aqueous cleavage of the Si-O bond of Si(OPO(OH)2)(OSiH3)2-OSiH3 (a cluster model of SiO2) by H3PO4, 3 extra explicit H2O, [etchant] = 1 M, associative pathway by LC-ωPBE-D3(BJ)/SMD//B3LYP-D4 (remark: this method missed its lab check) → ΔG of the reactant complex vs. separated reactants (25 °C) -13.4 kJ mol⁻¹